{"compound": "Ca2InSbO6", "space_group": "C2/m", "method": "r2SCAN meta-GGA", "bulk/shear modulus ratio": 2.29, "longitudinal elastic wave velocity (v_l) [km/s]": 6.81, "transverse elastic wave velocity v_t [km/s]": 3.58, "mean sound speed [km/s]": 4.00, "T_Debye [K]": 511, "glass limit of κ_lat [W m-1 K-1]": 1.4}
{"compound": "Zn2FeTeO6", "space_group": "P1", "method": "r²SCAN+U", "dE_g/dP [meV/GPa]": 5.5, "computed volume deformation potential of the band gap a_V [eV]": -0.90, "computed slope of the minimum direct gap vs. ln(V/V_0) [eV]": -0.90, "d(log moment)/d(log volume)": 0.02, "bulk modulus under hydrostatic loading [GPa]": 164}
{"compound": "CuNi3Pd2Te8", "space_group": "R3m", "method": "r2SCAN meta-GGA", "average Bader charge of Cu [e]": 0.18, "average Bader charge of Ni [e]": 0.14, "average Bader charge of Pd [e]": -0.20, "average Bader charge of Te [e]": -0.02}
{"compound": "K2NpBr4Cl2", "space_group": "C2/m", "method": "r²SCAN+U", "distance between the nearest neptunium and chlorine atoms [Å]": 2.60, "distance between the nearest neptunium and bromine atoms [Å]": 2.77, "distance between the nearest potassium and chlorine atoms [Å]": 3.15}
{"compound": "Sr3Pd8Ag", "space_group": "R3m", "method": "r2SCAN meta-GGA", "interband contribution to ε_2 at 0.5 eV": 57, "interband contribution to ε_2 at 0.75 eV": 34, "interband contribution to ε_2 at 1 eV": 35, "interband contribution to ε_2 at 1.25 eV": 27, "interband contribution to ε_2 at 1.5 eV": 24, "interband contribution to ε_2 at 2 eV": 16}
{"compound": "Sc2CoAg", "space_group": "P4/mmm", "method": "r2SCAN meta-GGA", "magnitude of C_Q(Co) [MHz]": 10.2, "highest-frequency Co NQR line [MHz]": 2.19, "electric field gradient V_zz at Ag [×10²¹ V/m²]": -5.64, "η_Q(Ag)": 0.00}
{"compound": "Sr3Au2Ga9", "space_group": "Immm", "method": "r2SCAN meta-GGA", "density of states at the Fermi energy [per eV per atom]": 0.30}
{"compound": "TlSn2Br5", "space_group": "I4/mcm", "method": "r²SCAN+rVV10", "valence-band hole effective mass within the ab plane [m0]": 1.7, "hole effective mass along [001] [m0]": 1.5}